[PET-OMAD-S (machine-learned potential)] Sc-Ru-Zn-Ga compound Sc4RuZnGa2 (R-3m) (remark: without LO-TO splitting): highest-frequency Γ mode without LO–TO splitting = 253 cm^-1
[DFT-r2SCAN] TiGeSi2O8 (Immm): volume = 9 Å³/atom
[SevenNet-l3i5 (machine-learned potential)] iron antimonide FeSb2 (Pnnm): heat of formation = -0.1 eV atom⁻¹ [observed: formation enthalpy -15.1 kJ/mol (298 K)]
[DFT-PBE] europium lead sulfide EuPbS2 (R-3m): largest local magnetic moment (spin contribution) = 6.768 Bohr magnetons
[PET-OMAD-S+D3(BJ) (machine-learned potential)] HgZnS2 (P3m1), +0.5% biaxial strain in the (10-10) plane: energy relative to the unstrained structure = 0.326 meV atom⁻¹, direction-averaged in-plane stress σip (positive for tension) = 0.499 GPa
[PET-OMAD-S (machine-learned potential)] ordered Ge0.5Si2.5N4 (Pm), uniaxially strained by +3% along [010]: energy relative to the unstrained structure = 12.30 meV atom⁻¹, axial stress under uniaxial loading (tensile positive) = 12.17 GPa
[DFT-r2SCAN] Tl3GeF7 (P4/mbm), (001) biaxial strain, ε = +0.8%: me* = 0.50 m₀
[DFT-PBEsol] monoclinic InGaO3 (C2/m): heat of formation = -1.8 eV atom⁻¹